clean cobalt (0001) surface, ordered monolayer of the thiol C12H26S (R-SH → RS* + ½ H2, R = dodecyl), grafting density 3.81 molecules/nm², 1 per simulation cell by rev-vdW-DF2 (remark: not checked against measurements; uncertain by about 0.2 μB) -> FM slab spin moment difference, coated minus uncoated -0.5 μB per molecule